Computed values

Crystal; System; Theory; Remark; Result
the reaction cyclo[C(C(CH)(CH2))CH(O)CHC(C)CHCH]* + O* → cyclo[C(C(C)(CH2))CH(O)CHC(C)CHCH]* + OH* on Ru(0001); -; harmonic transition-state theory on RPBE//rev-vdW-DF2; -; "log10 of the forward rate constant in s⁻¹ (200 °C, per site at unit coverages) -2.9; log10 of the forward rate constant in s⁻¹ (300 °C, per site at unit coverages) -0.1; log10 of the forward rate constant in s⁻¹ (400 °C, per site at unit coverages) 1.9; log10 of the backward rate constant in s⁻¹ (300 °C, per site at unit coverages) 4.1"
the reaction CHCH2CCCH* → CH2CCCH* + CH* on Rh(211); -; harmonic transition-state theory on RPBE//rev-vdW-DF2; -; "log10 of the forward rate constant in s⁻¹ (200 °C) 5.6; log10 of the forward rate constant in s⁻¹ (300 °C) 7.0; log10 of the forward rate constant in s⁻¹ (400 °C) 8.0; log10 of the backward rate constant in s⁻¹ (300 °C, per site at unit coverages) 1.7"
*CH3CH2OH → *CH3CHOH + *H on Ir(111) predosed with fluorine to 11.6 atoms nm⁻²; 1.03 nm² cell; harmonic transition-state theory on optB88-vdW//rev-vdW-DF2; the same calculation in rev-vdW-DF2 missed its lab check on clean surfaces' barriers; "log10 of the forward rate constant in s⁻¹ (200 °C) 5.4; log10 of the forward rate constant in s⁻¹ (300 °C) 6.8; log10 of the forward rate constant in s⁻¹ (400 °C) 7.7; log10 of the backward rate constant in s⁻¹ (300 °C, per site at unit coverages) 6.4"
SiHN(CH3)2(a) → SiN(CH3)2(a) + H(a) on the Mo(110) facet; -; harmonic transition-state theory on optB88-vdW//rev-vdW-DF2; the same calculation in rev-vdW-DF2 missed its lab check on barriers; "log10 of the forward rate constant in s⁻¹ (200 °C) 12.9; log10 of the forward rate constant in s⁻¹ (300 °C) 12.9; log10 of the forward rate constant in s⁻¹ (400 °C) 12.9; log10 of the backward rate constant in s⁻¹ (300 °C, per site at unit coverages) 9.5"
the reaction SiH2* → SiH* + H* on Si/Ti-terminated C54-TiSi2(131) (axes a < b < c); -; harmonic transition-state theory on r2SCAN+rVV10//rev-vdW-DF2; the same calculation in rev-vdW-DF2 missed its lab check on barriers; "log10 of the forward rate constant in s⁻¹ (200 °C) 10.1; log10 of the forward rate constant in s⁻¹ (300 °C) 10.7; log10 of the forward rate constant in s⁻¹ (400 °C) 11.1; log10 of the backward rate constant in s⁻¹ (300 °C, per site at unit coverages) 11.4"
reaction AlH2(iPr-amd)* → AlH2* + iPr-amd* on Al/Co-terminated CoAl(110); iPr-amd: N,N'-diisopropylacetamidinate; harmonic transition-state theory on r2SCAN+rVV10//rev-vdW-DF2; "the same calculation in rev-vdW-DF2 missed its lab check on barriers; only an estimate, as no saddle converged; the slab's lower magnetic state isn't used; further bonds break past the saddle"; "log10 of the forward rate constant in s⁻¹ (200 °C) -25.3; log10 of the forward rate constant in s⁻¹ (300 °C) -18.5; log10 of the forward rate constant in s⁻¹ (400 °C) -13.8; log10 of the backward rate constant in s⁻¹ (300 °C, per site at unit coverages) -6.0; log10 of the reaction probability per collision from the gas (300 °C) 0.0"
surface reaction CHCHCHCHCH(ad) → CHCHCHCH(ad) + CH(ad) on Si-terminated MoSi2(10-11) (hexagonal phase); -; harmonic transition-state theory on r2SCAN+rVV10//rev-vdW-DF2; the same calculation in rev-vdW-DF2 missed its lab check on barriers; "log10 of the forward rate constant in s⁻¹ (200 °C) 1.2; log10 of the forward rate constant in s⁻¹ (300 °C) 3.2; log10 of the forward rate constant in s⁻¹ (400 °C) 4.6; log10 of the backward rate constant in s⁻¹ (300 °C, per site at unit coverages) 1.1"
reaction Ti(N(CH3)2)2Cl2* → Ti(N(CH3)2)2Cl* + Cl* on Al-terminated Al3Ti(110); -; harmonic transition-state theory on RPBE//rev-vdW-DF2; -; "log10 of the forward rate constant in s⁻¹ (200 °C) 9.1; log10 of the forward rate constant in s⁻¹ (300 °C) 9.8; log10 of the forward rate constant in s⁻¹ (400 °C) 10.4; log10 of the backward rate constant in s⁻¹ (300 °C, per site at unit coverages) 6.5; log10 of the reaction probability per collision from the gas (300 °C) -11.1"